Crystal  Space group  System  Method  Remark  Surface energy [J/m^2]
Cu2 Ga8 Sr1(114) surface  I4/mmm, no. 139  -  r2SCAN  -  0.88
Al3 O6 Pt7(0001) surface  P3̄m1, no. 164  -  r2SCAN  -  1.43
SnSi  P63mc  (20-21) surface  r2SCAN  may be polar  1.00
CaAg4Al8Si  P4mm  (105) surface  r2SCAN  -  1.13
w-BN  P63mc  (10-10) surface  r2SCAN  -  2.16
CuAlGeSiAs4  I-4  (001) surface  r2SCAN  may be polar  0.93
SrYAlTiO6  Pc  (100) surface  r2SCAN  may be polar  1.54
N4 V3 W1(303̄1) surface  P6̄m2, no. 187  -  r2SCAN  -  3.00
Bi3S4Cl  C2/m  (201) surface  r2SCAN  perhaps lowered by a distortion  0.13
ordered In₀.₈Ga₀.₂N(001) surface  P2₁, no. 4  -  r²SCAN+rVV10  -  1.79
Cl4 Ga2 O1(11̄1) surface  P1̄, no. 2  -  r²SCAN+rVV10  -  0.22
LiPd2Ga  I4/mmm  (213) surface  r2SCAN  -  1.24
Hg2 O4 W1(011) surface  P2₁/c, no. 14  -  r2SCAN  -  0.24
SiTe2O8  P21  (010) surface  r2SCAN  -  0.86
N1 Sn2 Sr6(211) surface  Fm3̄m, no. 225  -  r2SCAN  -  0.67
Sb1 Sc1 Te3(221̄) surface  C2/c, no. 15  -  r²SCAN+rVV10  -  0.36